Simulation summary

- H-saturated Si(111) (one H per surface Si) after addition of 5.2 H/nm², recoil ejection of H from the surface, individual trajectory of hydrogen recoiling perpendicularly outward from the very top of the slab, initial kinetic energy 4.29 eV, 1 H–Si bond to the surface, 0 K, 1.15 nm² cell: r2SCAN molecular dynamics force pulling the H back (at 1.92 fs) 2.00 eV/Å, force pulling the H back (at 4.08 fs) 2.72 eV/Å, force pulling the H back (at 6.82 fs) 2.50 eV/Å, force pulling the H back (at 11.21 fs) 1.02 eV/Å, force pulling the H back (at 20.06 fs) 0.40 eV/Å